LDA predicts that C28H12F4N4O2S2 (space group P-1) (at p = 4 GPa) (remark: doubtful: the gap is so narrow that the bands may be inverted) has an electron effective mass m* of 1.17 m₀.
MGGAC gives PdTe2 (space group P-3m1) (+3% biaxial strain in the (10-10) plane) an average DOS within approximately ±0.2 eV of the Fermi level of 0.439 states/eV per atom and a Fermi velocity averaged over the Fermi surface of 5.649 10⁵ m/s.